DFT results

Crystal; Space group; Functional; Result
SrRh2InSi; No. 129; r2SCAN; "quadrupole coupling size (In) 68.5 MHz; highest NQR line (In) 11.4 MHz; field gradient Vzz (Si) -2.74 ×10²¹ V/m²; field gradient's asymmetry (Si) 0.00"
Y8CuSe4S3; R-3m; r2SCAN; "colour CIELAB (L*) 69; colour CIELAB (a*) 7; colour CIELAB (b*) 23; colour CIELAB (C*) 24"